When F6K2Sn (P-3m1) is calculated with MACE-MPA-0 (machine-learned potential), the volume is 17 Å³ per atom.

When ordered In0.5Ga0.5F3 (R-3) is calculated with SevenNet-l3i5 (machine-learned potential), the volume is 14 Å³ per atom.

When MnO6Pt3 (Cmmm) is calculated with HSE06 (remark: not the ground state), the volume is 11 Å³ per atom.

When inverse spinel Mg2O4Ti (Imma) ((010)-plane biaxial strain: +3%) is calculated with MACE-MPA-0 (machine-learned potential), the volume is 12 Å³ per atom.